Simulation summary

With HSE, we obtain for InGaB2N3Sb (Cm) a formation enthalpy of -0.26 eV atom⁻¹. With GGA-PBEsol, we obtain for monoclinic CdHg5Se2Te4 (Cm) (under 2 GPa) a cell volume per atom of 31.2 Å³ per atom.